Computed values

According to MACE-MPA-0 (machine-learned potential), Pt3SrP (I4mm) has a volume of 18.7 Å³/atom.